Calculated properties

Formula & Space group & Case & Method & Remark & Result \\
\hline
BN & #216 & Clᵢ & r2SCAN & this charge state isn't settled & shortest Cl–B separation, defect charge +2 1.60 Å \\
B₄C & #8 & Clᵢ & HSE06 & this charge state isn't settled & shortest Cl–B separation, defect charge +1 1.64 Å; shortest Cl–B separation, defect charge -2 1.71 Å; shortest Cl–B separation, defect charge -3 1.67 Å \\